Al₂InP₃ in Cc by r²SCAN => exothermicity of the O₂ uptake reaction 9.05 eV per molecule, gravimetric O₂ uptake in the first step 18.3 %
Cd4TeSeS2 in I-4 by r²SCAN+rVV10 (remark: the crystal is unstable) => exothermicity of the O₂ uptake reaction 4.00 eV per molecule